A-type lanthanum oxide, Y_La, charge +1, spin 1/2, about C1 symmetry, nucleus: La with 7 O at 2.32 to 2.78 Å, 2.78 Å from the atom with the most spin; r2SCAN on HSE06 geometries (remark: the isotropic part lacks core polarization); isotropic ¹³⁹La hyperfine coupling a: -16.3 MHz; axial ¹³⁹La hyperfine coupling b (A∥ = a + 2b): 1.83 MHz